Computed values

1. BaCO3 (Pmmn): HSE06 theoretical minimum vertical gap between the valence and conduction bands 6.60 eV